## HfSH2 (space group Pmn21)
GGA-PBEsol results
E_form: -0.96 eV atom⁻¹

## BiP3S6 (space group P21/m)
r2SCAN+D3(BJ) results
E_form: -0.16 eV atom⁻¹